Computed values

r2SCAN+rVV10//rev-vdW-DF2 gives the reaction MoI4* + H* → MoI3* + HI* on Si-terminated Mo3Si(110) (remark: this method puts whole depositions too far uphill) a reaction energy (each species adsorbed separately) of 0.17 eV.